Computed values

With DFT-PBE, we obtain for the (100) surface plane of ordered Mg$_{0.5}$Zn$_{0.5}$ (Pmmn, no. 59) (6.2 Å film) (remark: doubtful) a mean density of states in a window of roughly ±0.2 eV centred on E$_F$ of 0.348 states/eV per atom.
Calculations on a (110) film of NiAl (about 10 Å thick, with In for the outermost Al) with RPBE yield a mean density of states in a window of roughly ±0.2 eV centred on E$_F$ of 0.581 states/eV per atom.
With DFT (r2SCAN), we obtain for the (100) surface of TiPdSi2 (Pmn21) (5.9 Å film) a mean density of states in a window of roughly ±0.2 eV centred on E$_F$ of 0.614 states/eV per atom.
Calculations on the (110) surface plane of Sn$_4$Ir (Ccce, no. 68) (5.6 Å film) with RPBE yield a mean density of states in a window of roughly ±0.2 eV centred on E$_F$ of 0.542 states/eV per atom.
Calculations on the (10-10) surface plane of FeNi (R-3m, no. 166) (5.7 Å film) with DFT (LDA) yield a mean density of states in a window of roughly ±0.2 eV centred on E$_F$ of 1.215 states/eV per atom, an electron spin polarization in an energy window around E$_F$ of -64.13 % and a largest atomic spin magnetic moment of 2.742 μB.
With DFT-PBE, we obtain for an ultrathin sheet of ReMoS$_2$Te$_2$ (Cm, no. 8) (1 layer) a mean density of states in a window of roughly ±0.2 eV centred on E$_F$ of 0.439 states/eV per atom.
Calculations on In$_3$Mg (Pm-3m, no. 221) with PBEsol+D3(BJ) yield a mean density of states in a window of roughly ±0.2 eV centred on E$_F$ of 0.418 states/eV per atom and a ⟨v$_F$⟩ of 12.20 10⁵ m/s.
Calculations on the (10-11) surface of SnGe2 (P-3m1) (10.5 Å film, hydrogen-capped) with DFT-PBE yield a mean density of states in a window of roughly ±0.2 eV centred on E$_F$ of 0.041 states/eV per atom.
Calculations on the (100) surface of Ni3Sn (Pmmn) (8.4 Å film) with DFT-PBE (remark: doubtful) yield a mean density of states in a window of roughly ±0.2 eV centred on E$_F$ of 0.992 states/eV per atom.
Calculations on the (100) surface of NbNiAl2 (I-4m2) (7.5 Å film) with DFT-PBE yield a mean density of states in a window of roughly ±0.2 eV centred on E$_F$ of 0.894 states/eV per atom.
With DFT (LDA), we obtain for the (100) surface of Si4C (I-4m2) (7.0 Å film) a mean density of states in a window of roughly ±0.2 eV centred on E$_F$ of 0.190 states/eV per atom.
Calculations on the (100) surface plane of WTaSi$_4$ (C2/m, no. 12) (12.0 Å film) with DFT-PBEsol yield a mean density of states in a window of roughly ±0.2 eV centred on E$_F$ of 0.521 states/eV per atom.
With DFT (LDA), we obtain for the (010) surface of IrPd3 (P21/m) (7.7 Å film) a mean density of states in a window of roughly ±0.2 eV centred on E$_F$ of 1.643 states/eV per atom.
Calculations on the (100) surface plane of CdSrSi$_3$ (I4mm, no. 107) (7.0 Å film) with DFT-PBE (remark: doubtful) yield a mean density of states in a window of roughly ±0.2 eV centred on E$_F$ of 0.357 states/eV per atom.
With DFT-PBE, we obtain for NiPtSi$_2$ (P4mm, no. 99) a mean density of states in a window of roughly ±0.2 eV centred on E$_F$ of 0.258 states/eV per atom and a ⟨v$_F$⟩ of 5.710 10⁵ m/s.
Calculations on NiCoSi$_4$ (R-3m, no. 166) with DFT-PBEsol yield a mean density of states in a window of roughly ±0.2 eV centred on E$_F$ of 0.181 states/eV per atom.
Calculations on the (100) surface plane of NiTiGeSi (Pmn2$_1$, no. 31) (5.8 Å film) with DFT (r2SCAN) yield a mean density of states in a window of roughly ±0.2 eV centred on E$_F$ of 0.726 states/eV per atom.
Calculations on a (111) film of Ir2P (about 10 Å thick, with Ru for the outermost Ir) with DFT-PBE yield a mean density of states in a window of roughly ±0.2 eV centred on E$_F$ of 0.800 states/eV per atom.
Calculations on the (100) surface plane of MnP-type nickel germanide (7.9 Å film) with DFT-PBE yield a mean density of states in a window of roughly ±0.2 eV centred on E$_F$ of 0.534 states/eV per atom.
With DFT-PBE, we obtain for CoNiSi2 (Pmc21) a mean density of states in a window of roughly ±0.2 eV centred on E$_F$ of 0.344 states/eV per atom.
With DFT-PBEsol, we obtain for the (001) surface plane of ordered Hf$_{0.2}$Ti$_{0.8}$N (Immm, no. 71) (22.9 Å film) a mean density of states in a window of roughly ±0.2 eV centred on E$_F$ of 0.442 states/eV per atom.
Calculations on the (100) surface plane of HfCo$_2$Si$_2$ (I4/mmm, no. 139) (9.3 Å film) with DFT (r2SCAN) yield a mean density of states in a window of roughly ±0.2 eV centred on E$_F$ of 0.815 states/eV per atom.
Calculations on a sheet of CoFeTe2 (P-4m2, No. 115) (2L) with rev-vdW-DF2 (remark: doubtful) yield a mean density of states in a window of roughly ±0.2 eV centred on E$_F$ of 0.669 states/eV per atom.
Calculations on the (10-10) surface plane of Al$_6$Cu$_2$Ru (P-3m1, no. 164) (3.5 Å film) with DFT (r2SCAN) (remark: doubtful) yield a mean density of states in a window of roughly ±0.2 eV centred on E$_F$ of 0.428 states/eV per atom.
With DFT-PBEsol, we obtain for the (110) surface of Hf2Ni3Si4 (Cmce) (7.2 Å film) a mean density of states in a window of roughly ±0.2 eV centred on E$_F$ of 0.487 states/eV per atom.
With revPBE, we obtain for the (100) surface plane of NiPdSi$_2$ (Pmn2$_1$, no. 31) (8.5 Å film) a mean density of states in a window of roughly ±0.2 eV centred on E$_F$ of 0.403 states/eV per atom.
With DFT (r2SCAN), we obtain for the (11-20) surface plane of RhRu (R-3m, no. 166) (4.0 Å film) a mean density of states in a window of roughly ±0.2 eV centred on E$_F$ of 1.477 states/eV per atom.
Calculations on CdAu$_3$ (Pm-3m, no. 221) with MS2 yield a mean density of states in a window of roughly ±0.2 eV centred on E$_F$ of 0.316 states/eV per atom.
Calculations on an ultrathin sheet of Janus PtSSe (P3m1, no. 156) (5 layers) with DFT (LDA) yield a mean density of states in a window of roughly ±0.2 eV centred on E$_F$ of 0.156 states/eV per atom.
With DFT-PBE, we obtain for the (010) surface plane of ordered RuP$_{0.5}$As$_{0.5}$ (Pmc2$_1$, no. 26) (13.0 Å film) a mean density of states in a window of roughly ±0.2 eV centred on E$_F$ of 0.509 states/eV per atom.
Calculations on an ultrathin sheet of 3R-tantalum disulfide (1 layer) with rSCAN yield a mean density of states in a window of roughly ±0.2 eV centred on E$_F$ of 0.724 states/eV per atom.
With DFT-PBE, we obtain for NiCoB$_2$ (Amm2, no. 38) a mean density of states in a window of roughly ±0.2 eV centred on E$_F$ of 0.516 states/eV per atom and a ⟨v$_F$⟩ of 3.348 10⁵ m/s.